Simulation summary

- anatase (O2Ti), N dopant on an O site adjacent to a N dopant on an O site, charge +1, spin 1/2, about Cs symmetry, nucleus: Ti with 4 O at 1.88 to 1.93 Å and 2 N at 1.93 to 2.09 Å, 2.09 Å from the atom with the most spin: HSE06 (remark: hardly checked against measurements for such a metal; this charge is never the stable one; much of the isotropic part may be the PAW potential's error; the orbital term is left out, and may be large) principal titanium-47 hyperfine parameter closest to zero 2.96 MHz, intermediate-magnitude principal value of the ⁴⁷Ti hyperfine tensor 3.28 MHz, principal value of A(⁴⁷Ti) with the largest magnitude 5.66 MHz, core-polarization (CP) term of the ⁴⁷Ti contact hyperfine interaction 1.69 MHz
- wurtzite AlN (space group P63mc), Ti dopant on an Al site adjacent to a Si dopant on an Al site, charge -1, spin 3/2, about C1 symmetry, nucleus: Ti with 4 N at 2.07 to 2.24 Å, part of the defect and with the most spin: HSE06 (remark: transition-metal guests' couplings missed their lab check; much of the isotropic part may be the PAW potential's error; the orbital term is left out, and may be large) principal titanium-47 hyperfine parameter closest to zero 7.04 MHz, intermediate-magnitude principal value of the ⁴⁷Ti hyperfine tensor 11.0 MHz, principal value of A(⁴⁷Ti) with the largest magnitude 14.0 MHz, core-polarization (CP) term of the ⁴⁷Ti contact hyperfine interaction 31.5 MHz
- monoclinic ZrO2 (space group P21/c), Ti on Zr's site next to a vacancy of O, charge 0, spin 1, on the O site with 3 Zr at a mean 2.09 Å, about C1 symmetry, nucleus: Ti with 6 O at 2.04 to 2.28 Å, part of the defect and with the most spin: HSE06 (remark: transition-metal guests' couplings missed their lab check; much of the isotropic part may be the PAW potential's error; the orbital term is left out, and may be large) principal titanium-47 hyperfine parameter closest to zero 0.76 MHz, intermediate-magnitude principal value of the ⁴⁷Ti hyperfine tensor 9.48 MHz, principal value of A(⁴⁷Ti) with the largest magnitude 30.9 MHz, core-polarization (CP) term of the ⁴⁷Ti contact hyperfine interaction 35.7 MHz
- β-N4Si3, Ti dopant on a Si site adjacent to a Si-on-N antisite defect, charge 0, spin 1/2, on the N site with 3 Si at a mean 1.73 Å, about Cs symmetry, nucleus: Ti with 4 N at 2.15 to 2.52 Å and 1 Si at 2.32 Å, part of the defect and with the most spin: HSE06 (remark: transition-metal guests' couplings missed their lab check; much of the isotropic part may be the PAW potential's error; the orbital term is left out, and may be large) principal titanium-47 hyperfine parameter closest to zero 29.2 MHz, intermediate-magnitude principal value of the ⁴⁷Ti hyperfine tensor 30.9 MHz, principal value of A(⁴⁷Ti) with the largest magnitude 67.1 MHz, core-polarization (CP) term of the ⁴⁷Ti contact hyperfine interaction 48.1 MHz
- cubic GaP, Ti dopant on a Ga site, charge -1, spin 1, about Td symmetry, nucleus: Ti with 4 P at 2.45 Å, part of the defect and with the most spin: HSE06 (remark: transition-metal guests' couplings missed their lab check; much of the isotropic part may be the PAW potential's error; the orbital term is left out, and may be large) principal titanium-47 hyperfine parameter closest to zero 22.6 MHz, intermediate-magnitude principal value of the ⁴⁷Ti hyperfine tensor 22.6 MHz, principal value of A(⁴⁷Ti) with the largest magnitude 22.6 MHz, core-polarization (CP) term of the ⁴⁷Ti contact hyperfine interaction 41.9 MHz
- 4H-CSi, Ti dopant on a Si site adjacent to a Sc dopant on a Si site, 4H polytype, charge 0, spin 1/2, on the quasi-cubic site of Si and the quasi-cubic site of Si, about C1 symmetry, nucleus: Ti with 4 C at 1.93 to 2.02 Å, part of the defect, 5.13 Å from the atom with the most spin: HSE06 (remark: transition-metal guests' couplings missed their lab check) principal titanium-47 hyperfine parameter closest to zero 0.00 MHz, intermediate-magnitude principal value of the ⁴⁷Ti hyperfine tensor 0.03 MHz, principal value of A(⁴⁷Ti) with the largest magnitude 0.12 MHz, core-polarization (CP) term of the ⁴⁷Ti contact hyperfine interaction -0.12 MHz